Relaxed structures from a DFT study of Hf on Si's site next to Mg on Si's site in Si3N4 (P63/m)

They can include metastable forms and reference structures, such as a clean host or a free molecule. Learned potentials proposed many of the starting structures, and made any amorphous part.

A periodic cell (HfMgN96Si70, charge -2), relaxed in DD-r2SCAN (24.8% exact exchange):
168
Lattice="0 -13.1054 0 11.3496 -6.5527 0 -3.7832 6.5527 11.5686" pbc="T T T"
Si 6.199 -7.686 0.612
N 8.58 -15.241 0.722
Si 5.368 -14.611 0.718
Si 9.994 -14.262 0.74
N 5.154 -12.907 0.707
N 1.358 -11.163 0.716
N 8.937 -11.171 0.745
Si -0.221 -10.468 0.724
Si 7.366 -10.447 0.742
N -0.002 -8.761 0.72
N 4.801 -8.724 0.713
N 7.567 -8.735 0.666
Si 1.578 -8.085 0.725
Si 9.182 -8.071 0.686
N 1.422 -6.368 0.719
N 8.954 -6.34 0.71
N 5.146 -4.486 0.654
Si 3.556 -3.863 0.702
N 1.107 -2.237 0.673
N 3.791 -2.166 0.724
Si 2.418 -1.15 0.708
N 10.106 -8.596 1.933
N 6.186 -6.596 1.87
N 3.772 -10.937 2.143
Si 5.989 -4.946 2.085
N 7.558 -4.28 2.119
Si 0.245 -2.704 2.113
N 10.323 -17.511 2.167
Si 7.78 -15.71 2.172
N 6.198 -15.026 2.171
N 2.364 -13.327 2.162
N 10.007 -13.332 2.174
Si 5.142 -11.97 2.157
Si 2.192 -11.609 2.161
Si 9.807 -11.614 2.177
N 6.568 -11.034 2.155
Si 3.981 -9.223 2.169
N 2.39 -8.551 2.159
Si 1.412 -5.44 2.174
Si 8.881 -5.391 2.174
N 0.049 -4.42 2.171
N 2.804 -4.414 2.162
N 8.582 -15.221 3.618
Si 5.35 -14.604 3.61
Si 10.006 -14.253 3.628
N 5.138 -12.902 3.612
N 8.964 -11.291 3.625
N 1.36 -11.16 3.605
Si 7.391 -10.573 3.618
Si -0.225 -10.468 3.612
N 7.61 -8.973 3.608
N 0.005 -8.762 3.624
N 4.683 -8.725 3.62
Si 1.595 -8.104 3.624
Mg 9.333 -8.119 3.61
Hf 6.375 -7.558 3.616
N 1.459 -6.387 3.619
N 8.725 -6.243 3.615
N 5.186 -4.615 3.616
Si 3.598 -3.918 3.615
N 1.02 -2.214 3.608
N 3.784 -2.204 3.608
Si 2.389 -1.181 3.602
Si 2.192 -11.609 5.048
N 6.198 -1.919 5.049
N 2.361 -0.221 5.04
Si 5.143 -11.969 5.067
N 6.569 -11.031 5.08
N 3.771 -10.937 5.08
Si 3.981 -9.223 5.07
N 2.39 -8.551 5.09
N -1.342 -6.781 5.085
Si 1.413 -5.441 5.064
Si 8.881 -5.39 5.055
Si -1.543 -5.062 5.073
Si 5.989 -4.944 5.149
N 0.049 -4.422 5.064
N 2.805 -4.416 5.069
N 7.558 -4.278 5.116
Si 0.243 -2.706 5.103
Si 7.781 -2.603 5.064
N -1.028 2.149 5.057
N -1.246 -2.047 5.288
N 6.186 -6.595 5.362
N 8.582 -15.238 6.514
N 5.152 -12.904 6.516
N 1.358 -11.156 6.49
N 8.937 -11.176 6.508
Si -0.222 -10.466 6.498
Si 7.366 -10.448 6.495
N 0 -8.76 6.534
N 4.799 -8.72 6.528
Si 1.58 -8.086 6.526
Si 9.181 -8.072 6.535
Si -1.354 -7.708 6.524
N 1.425 -6.37 6.521
N 8.955 -6.341 6.519
Si 3.556 -3.863 6.529
N 1.106 -2.244 6.542
N 3.79 -2.166 6.487
Si 5.366 -1.504 6.498
Si 2.414 -1.153 6.488
N 7.566 -8.736 6.556
Si 6.2 -7.684 6.619
N 5.146 -4.486 6.579
Si 5.153 -11.95 7.948
Si 7.776 -2.657 7.947
N 6.208 -1.941 7.93
N 2.368 -0.198 7.915
Si 2.195 1.515 7.932
N 3.777 -10.919 7.953
N 6.553 -10.943 7.95
Si 3.996 -9.215 7.966
N 2.415 -8.523 7.971
N -1.38 -6.759 7.963
Si 1.372 -5.408 7.955
Si -1.585 -5.046 7.952
Si 5.975 -5.027 7.993
N -0.004 -4.378 7.952
N 2.767 -4.394 7.969
N 7.562 -4.363 7.974
Si 0.207 -2.667 7.951
N -1.358 -1.948 8.013
Si -2.42 1.142 7.955
N -1.024 2.163 7.951
N 6.141 -6.745 8.056
Si 2.398 -1.155 9.341
Si 7.351 -10.445 9.397
N 0.001 -8.737 9.411
N 4.8 -8.728 9.419
N 7.564 -8.739 9.428
Si 1.584 -8.065 9.408
Si -1.373 -7.705 9.401
N 1.401 -6.35 9.401
N -2.422 -4.599 9.396
N 5.146 -4.58 9.437
Si 3.57 -3.887 9.413
N 1.019 -2.186 9.396
N 3.78 -2.18 9.358
Si -2.2 -1.509 9.423
Si 5.366 -1.501 9.366
N -2.39 0.206 9.412
N 5.17 0.212 9.386
N 1.363 1.976 9.366
Si -0.217 2.662 9.388
N -2.76 4.382 9.384
Si 6.191 -7.706 9.457
N 2.353 -0.194 10.743
Si 5.148 -11.963 10.843
N 3.777 -10.92 10.832
N 6.545 -10.945 10.839
N 2.424 -8.5 10.848
N -1.404 -6.754 10.837
Si 1.372 -5.401 10.844
Si -1.587 -5.041 10.839
N -0.005 -4.371 10.834
Si 0.212 -2.664 10.843
Si 7.777 -2.658 10.833
N 6.212 -1.938 10.775
Si 2.19 1.522 10.81
N -1.018 2.161 10.832
Si 3.992 -9.217 10.857
N 6.181 -6.755 10.882
Si 5.982 -5.039 10.872
N 2.77 -4.392 10.855
N 7.563 -4.369 10.853
N -1.369 -1.974 10.858
Si -2.415 1.148 10.851

A periodic cell (HfMgN96Si70), relaxed in r2SCAN:
168
Lattice="0 -13.173 0 11.4081 -6.5865 0 -3.8027 6.5865 11.6245" pbc="T T T"
N 8.623 -15.294 0.733
Si 5.394 -14.699 0.729
Si 10.058 -14.343 0.731
N 5.182 -12.983 0.717
N 9.052 -11.334 0.738
N 1.358 -11.224 0.715
Si -0.221 -10.525 0.72
N 4.703 -8.863 0.73
N -0.003 -8.817 0.708
Si 1.588 -8.14 0.72
Hf 6.346 -7.714 0.692
N 1.446 -6.405 0.722
N 8.906 -6.427 0.713
N 5.195 -4.475 0.69
Si 3.588 -3.882 0.716
N 1.091 -2.244 0.695
N 3.801 -2.174 0.731
Si 2.431 -1.15 0.712
Si 7.477 -10.711 0.818
Si 9.398 -8.088 0.806
N 7.907 -9.011 1.405
N 6.201 -6.547 2.14
N 10.373 -17.631 2.165
Si 7.831 -15.775 2.192
N 6.235 -15.106 2.191
N 2.348 -13.405 2.171
N 10.086 -13.421 2.195
Si 5.124 -12.076 2.188
Si 2.181 -11.683 2.17
Si 9.908 -11.721 2.195
N 6.608 -11.186 2.191
N 3.766 -11.044 2.161
Si 3.957 -9.314 2.214
N 2.373 -8.605 2.178
N 10.315 -8.39 2.192
Si 1.439 -5.469 2.185
Si 8.918 -5.413 2.182
Si 6.006 -4.912 2.184
N 0.056 -4.415 2.18
N 2.81 -4.412 2.185
N 7.623 -4.299 2.184
Si 0.355 -2.721 2.182
N 7.844 -8.956 2.988
N 8.62 -15.289 3.65
N 9.035 -11.305 3.633
N 1.358 -11.224 3.622
Si 7.453 -10.647 3.57
Si -0.224 -10.527 3.625
N 4.737 -8.893 3.625
N -0.001 -8.817 3.646
Si 1.594 -8.138 3.646
Si 9.344 -8.073 3.562
N 1.442 -6.402 3.646
N 8.963 -6.395 3.631
N 3.805 -2.182 3.642
Si 2.433 -1.155 3.63
Si 5.393 -14.698 3.653
Si 10.059 -14.345 3.658
N 5.173 -12.984 3.655
Mg 6.264 -7.702 3.681
N 5.197 -4.502 3.672
Si 3.598 -3.893 3.657
N 1.096 -2.248 3.66
N 6.619 -10.985 5.039
N -1.38 -1.993 5.047
Si 5.174 -12.007 5.08
Si 2.203 -11.653 5.076
N 3.789 -11.001 5.132
Si 4.004 -9.271 5.072
N 2.403 -8.58 5.111
N -1.367 -6.815 5.113
Si 1.412 -5.447 5.099
Si 8.946 -5.421 5.091
Si -1.562 -5.106 5.106
Si 6.013 -5.019 5.134
N 0.015 -4.417 5.088
N 2.794 -4.403 5.115
N 7.613 -4.339 5.086
Si 0.227 -2.712 5.078
Si 7.817 -2.64 5.096
N 6.23 -1.946 5.109
N 2.366 -0.204 5.061
N -1.037 2.164 5.075
N 6.235 -6.653 5.285
N 7.593 -8.766 6.421
N 5.236 -12.952 6.537
N 1.358 -11.197 6.516
N 8.984 -11.203 6.529
Si -0.223 -10.501 6.525
Si 7.403 -10.486 6.512
N 4.819 -8.772 6.547
Si 9.185 -8.094 6.506
N 9.039 -6.376 6.536
N 1 -2.179 6.526
Si 2.391 -1.143 6.501
N 8.609 -15.324 6.559
N -0.006 -8.787 6.561
Si 1.59 -8.11 6.554
Si -1.378 -7.751 6.563
Si 6.19 -7.693 6.557
N 1.43 -6.377 6.563
N 5.179 -4.52 6.593
Si 3.591 -3.881 6.573
N 3.783 -2.162 6.575
Si 5.387 -1.505 6.556
N 2.362 -0.185 7.921
Si 5.184 -12.003 7.98
N 3.8 -10.975 8.006
N 6.59 -10.987 7.966
Si 4.011 -9.254 7.993
N 2.427 -8.548 8.006
N -1.414 -6.783 7.999
N 6.185 -6.79 8.046
Si 1.392 -5.416 8.008
Si -1.594 -5.063 7.99
Si 6.005 -5.068 8.004
N -0.003 -4.391 7.983
N 2.782 -4.366 8.039
N 7.6 -4.394 8
Si 0.192 -2.676 7.977
Si 7.798 -2.677 7.996
N -1.399 -1.986 7.959
N 6.205 -1.968 8.024
Si -2.422 1.156 7.989
Si 2.2 1.549 7.966
N -1.036 2.194 7.983
Si 7.387 -10.512 9.432
N 7.597 -8.801 9.407
Si -1.399 -7.727 9.447
N -2.438 -4.623 9.437
N 0.997 -2.171 9.429
Si -2.226 -1.531 9.419
Si 2.367 -1.1 9.371
N -2.377 0.195 9.434
N 5.22 0.218 9.44
N 1.373 2.089 9.386
Si -0.226 2.716 9.423
N -2.796 4.412 9.444
N 4.819 -8.76 9.452
N -0.014 -8.744 9.456
Si 1.593 -8.093 9.451
Si 6.224 -7.759 9.452
N 1.443 -6.36 9.461
N 5.183 -4.606 9.48
Si 3.604 -3.896 9.496
Si 5.391 -1.497 9.477
N 3.774 -2.152 9.621
N 2.36 -0.03 10.664
Si 2.193 1.645 10.845
Si 5.15 -12.003 10.882
N 6.577 -11.024 10.892
N 3.812 -10.931 10.912
Si 4.021 -9.223 10.908
N 2.433 -8.536 10.902
N -1.437 -6.789 10.896
N 6.246 -6.824 10.899
Si 1.375 -5.425 10.917
Si -1.604 -5.071 10.889
Si 6.057 -5.118 10.886
N -0.011 -4.412 10.855
N 7.629 -4.421 10.894
Si 0.168 -2.696 10.884
N -1.411 -1.998 10.869
N 6.242 -1.992 10.93
Si -2.386 1.131 10.893
N -1.009 2.181 10.884
Si -3.557 3.868 10.894
N 2.815 -4.385 10.973

A periodic cell (HfMgN96Si70, charge -2), relaxed in r2SCAN:
168
Lattice="0 -13.173 0 11.4081 -6.5865 0 -3.8027 6.5865 11.6245" pbc="T T T"
Si 6.233 -7.727 0.617
N 8.624 -15.319 0.726
Si 5.396 -14.687 0.722
Si 10.045 -14.335 0.743
N 5.181 -12.974 0.71
N 1.365 -11.221 0.719
N 8.983 -11.229 0.748
Si -0.222 -10.52 0.727
Si 7.404 -10.501 0.745
N -0.002 -8.805 0.724
N 4.826 -8.768 0.717
N 7.607 -8.781 0.67
Si 1.586 -8.126 0.729
Si 9.231 -8.113 0.69
N 1.431 -6.4 0.722
N 9.002 -6.374 0.714
N 5.172 -4.512 0.659
Si 3.575 -3.884 0.706
N 1.112 -2.248 0.676
N 3.811 -2.178 0.727
Si 2.431 -1.156 0.711
N 10.155 -8.642 1.944
N 6.22 -6.632 1.882
Si 6.021 -4.974 2.096
N 7.598 -4.303 2.13
Si 0.244 -2.717 2.124
N 10.377 -17.6 2.177
Si 7.82 -15.792 2.182
N 6.23 -15.103 2.181
N 2.375 -13.395 2.172
N 10.056 -13.4 2.184
Si 5.169 -12.032 2.168
Si 2.203 -11.67 2.171
Si 9.857 -11.672 2.187
N 6.602 -11.091 2.166
N 3.791 -10.994 2.153
Si 4 -9.271 2.179
N 2.402 -8.595 2.169
Si 1.419 -5.467 2.185
Si 8.93 -5.418 2.185
N 0.049 -4.442 2.182
N 2.819 -4.437 2.173
N 8.626 -15.299 3.636
Si 5.378 -14.679 3.628
Si 10.056 -14.326 3.645
N 5.165 -12.968 3.63
N 9.01 -11.344 3.642
N 1.367 -11.218 3.622
Si 7.427 -10.624 3.635
Si -0.226 -10.521 3.629
N 7.64 -9.015 3.626
N 0.005 -8.806 3.642
N 4.703 -8.77 3.637
Mg 9.373 -8.16 3.628
Si 1.603 -8.145 3.641
Hf 6.393 -7.599 3.633
N 1.467 -6.419 3.637
N 8.779 -6.274 3.632
N 5.211 -4.64 3.634
Si 3.617 -3.938 3.633
N 1.023 -2.224 3.626
N 3.803 -2.215 3.625
Si 2.4 -1.187 3.619
Si 5.169 -12.03 5.092
Si 2.203 -11.669 5.073
N 6.603 -11.089 5.105
N 3.791 -10.994 5.104
Si 3.999 -9.271 5.096
N 2.402 -8.594 5.115
N -1.351 -6.814 5.109
Si 1.42 -5.468 5.088
Si 8.93 -5.417 5.079
Si -1.551 -5.087 5.097
N 0.049 -4.444 5.088
N 2.819 -4.439 5.094
N 7.598 -4.302 5.141
Si 0.243 -2.719 5.128
Si 7.821 -2.617 5.088
N 6.231 -1.93 5.073
N 2.372 -0.222 5.064
N -1.032 2.162 5.082
Si 6.021 -4.972 5.172
N -1.256 -2.059 5.311
N 6.22 -6.631 5.384
N 8.626 -15.316 6.545
N 5.179 -12.972 6.547
N 1.365 -11.214 6.522
N 8.982 -11.234 6.539
Si -0.223 -10.519 6.53
Si 7.404 -10.502 6.527
N 9.003 -6.374 6.55
N 3.809 -2.178 6.518
Si 5.394 -1.512 6.529
Si 2.427 -1.159 6.52
N 0 -8.804 6.566
N 4.824 -8.764 6.559
N 7.606 -8.781 6.587
Si 1.588 -8.127 6.558
Si 9.23 -8.114 6.566
Si -1.362 -7.747 6.555
Si 6.233 -7.725 6.649
N 1.433 -6.402 6.553
N 5.173 -4.512 6.61
Si 3.575 -3.884 6.561
N 1.11 -2.254 6.574
Si 5.18 -12.012 7.987
N 3.797 -10.975 7.991
N 6.587 -11.001 7.989
Si 4.017 -9.263 8.005
N 2.429 -8.566 8.01
N -1.388 -6.794 8.002
Si 1.38 -5.435 7.994
Si -1.593 -5.071 7.99
Si 6.006 -5.054 8.031
N -0.004 -4.4 7.991
N 2.781 -4.418 8.008
N 7.601 -4.386 8.012
Si 0.209 -2.68 7.99
Si 7.817 -2.671 7.985
N 6.241 -1.951 7.968
N 2.38 -0.199 7.954
Si -2.431 1.147 7.993
Si 2.206 1.523 7.97
N -1.029 2.174 7.989
N 6.173 -6.78 8.093
N -1.364 -1.957 8.052
Si 7.39 -10.499 9.443
Si -1.38 -7.745 9.446
N 1.409 -6.383 9.446
N -2.435 -4.623 9.442
N 1.025 -2.196 9.442
N 3.8 -2.192 9.403
Si 5.394 -1.509 9.411
Si 2.411 -1.161 9.387
N 5.197 0.213 9.431
N 1.37 1.986 9.412
Si -0.218 2.675 9.434
N -2.773 4.405 9.429
N 0.002 -8.782 9.457
N 4.825 -8.772 9.464
N 7.604 -8.784 9.473
Si 1.593 -8.106 9.454
Si 6.224 -7.745 9.502
N 5.173 -4.604 9.482
Si 3.588 -3.907 9.458
Si -2.21 -1.517 9.469
N -2.402 0.207 9.457
N 6.245 -1.948 10.827
N 2.366 -0.195 10.797
Si 5.175 -12.025 10.896
N 3.797 -10.977 10.884
N 6.579 -11.001 10.891
Si 4.013 -9.265 10.91
N 2.437 -8.544 10.901
N -1.412 -6.788 10.89
N 6.213 -6.789 10.934
Si 1.38 -5.429 10.896
Si -1.595 -5.067 10.891
Si 6.013 -5.065 10.924
N -0.004 -4.393 10.886
N 2.785 -4.415 10.908
N 7.602 -4.391 10.906
Si 0.213 -2.678 10.896
Si 7.817 -2.671 10.885
N -1.375 -1.984 10.911
Si -2.427 1.154 10.904
Si 2.202 1.529 10.863
N -1.023 2.171 10.884
